First-principles data

At the RPBE + a wind-force scattering model level, the exchange of a host Si atom with a neighboring Si vacancy in W5Si3 [#140] (2.47 Å jump with fractional vector 0, 0, -0.5, from the 4a Si site to an equivalent one) (remark: the same calculation in r2SCAN missed its lab check; its sign is often wrong in transition metals) shows a K (= Z*_w·ρ, j ∥ jump direction, negative along the electron flow) of 24 μΩ cm. According to r2SCAN, a free-standing (100) slab, 0.61 nm thick, of Al3Sc [#221] (3 atomic layers, both faces Al-terminated, with 6 N atoms/nm² adsorbed in an ordered layer on the top face, 300 K, current along [010]) (remark: not checked against measurements) has a ballistic electrical conductance per unit width with a rigid -0.2 eV shift of the Fermi level of 4.45 G₀/nm, a ballistic electrical conductance per unit width with a rigid -0.1 eV shift of the Fermi level of 3.67 G₀/nm, a ballistic electrical conductance per unit width with a rigid +0.1 eV shift of the Fermi level of 2.84 G₀/nm and a ballistic electrical conductance per unit width with a rigid +0.2 eV shift of the Fermi level of 2.95 G₀/nm. At the r²SCAN+rVV10 level, one silver atom on free-standing graphene with a six-atom hole (one ring) whose 6 rim atoms are replaced by nitrogen (where it lands) (remark: this method missed its lab check) shows an absolute out-of-plane displacement from the sheet mid-plane of 0.00 Å. According to ωB97M-V//ωB97X-D3(BJ), gaseous PtS (name: platinum monosulfide) (remark: not checked against measurements; includes a large, rough spin-orbit shift) has an electron affinity (vertical) of 2.10 eV, an EA_adiab of 2.13 eV and an anion vertical detachment energy of 2.18 eV. At the scalar-relativistic MP2 level, a neutral N atom interacting with a neutral Cu atom in vacuum (lowest electronic state found, head-on collision, by centre-of-mass energy) (remark: not checked against measurements) shows a distance of closest approach at 1 eV of 1.387 Å, a distance of closest approach at 3 eV of 1.299 Å, a distance of closest approach at 10 eV of 1.147 Å, a distance of closest approach at 30 eV of 0.959 Å, a distance of closest approach at 100 eV of 0.728 Å and a distance of closest approach at 300 eV of 0.544 Å. At the LAK on r²SCAN geometries level, a Zn atom (bonded to 5 O; 2.76 Å from the defect) at interstitial H (charge -1; as a hydroxyl; nearest metals Zn at 2.6 Å, Ga at 2.7 Å, In at 2.7 Å, Zn at 2.8 Å and Ga at 2.8 Å) in amorphous-phase InGaZnO4 (remark: such values missed their lab check; a learned potential made the glass; metals trap two of the electrons, and in HSE06 such forms are almost never as stable as charge +1; the sign means little, as η is near 1) shows a ⁶⁷Zn quadrupolar coupling constant C_Q of -14.8 MHz. According to r²SCAN+rVV10, antipolar orthorhombic (Pbca) HfO2 with Ba on 3.12% of the cation sites and compensating vacancies on 1.56% of the O sites (clamped to the polar phase's (111) plane at +1% biaxial strain, in its own lowest orientation, one quasi-random Hf31BaO63 cell) (remark: not checked against measurements) has a minimum pseudocubic lattice parameter of 5.034 Å, an intermediate pseudo-cubic cell parameter of 5.097 Å and a longest edge of the pseudocubic cell of 5.270 Å. According to r²SCAN ΔSCF, the complex formed by a single vacancy and substitutional P in alpha-Ge (at the measured lattice, charge -1, atom: Ge with 1 P at 2.38 Å and 3 Ge at 2.45 to 2.48 Å, 2.4 Å from the defect) (remark: such values missed their lab check; the ground state's spin is unsure; one k-point can split like atoms by about 0.3 eV) has a binding-energy shift of the Ge 2p photoemission peak from its position in the defect-free material of -0.01 eV, an initial-state contribution to the Ge 2p core-level shift relative to the perfect crystal of -0.04 eV and a core-hole screening component of the germanium 2p XPS chemical shift vs. the defect-free crystal of 0.03 eV. At the ωB97M-V//ωB97X-D3(BJ) level, gaseous As(O)H (name: hydridooxoarsenic) shows an O 2p weight in the hole orbital created by vertical ionization of 63 %, a H 1s weight in the hole orbital created by vertical ionization of 16 %, an As 4p weight in the hole orbital created by vertical ionization of 12 %, an As 4s weight in the hole orbital created by vertical ionization of 6 % and a r_rms of the orbital vacated on vertical ionisation of 1.5 Å. At the ωB97M-V//ωB97X-D3(BJ) level, the gas-phase dissociation PH(CF3)⁺ (rearranged) → PH⁺ + CF3 (remark: not checked against measurements) shows a reaction energy for dissociation at 0 K of 4.67 eV. At the r²SCAN+rVV10 on rescaled rev-vdW-DF2 geometries level, substitutional Ta at the Al site 2.2 Å below the Al/Rh-terminated RhAl(110) surface (remark: the same calculation in rev-vdW-DF2 missed its lab check on pure metals) shows a Ta-for-Al substitution energy vs. solid tantalum and aluminum of 1.12 eV and a segregation energy E_seg with respect to the same type of site at a depth of 4.3 Å (negative if this site is favoured) of -0.53 eV. At the RPBE + transition-state theory with r²SCAN vibrations level, Ti–vacancy pair on the Al sublattice in Al2Ti [#65] (with the a axis shorter than b) (remark: the same calculation in r2SCAN missed its lab check on diffusion in compounds; uses lower magnetic states in which it wasn't relaxed) shows a base-10 logarithm of the a-axis defect diffusivity in cm²/s at 300 °C of -12.7.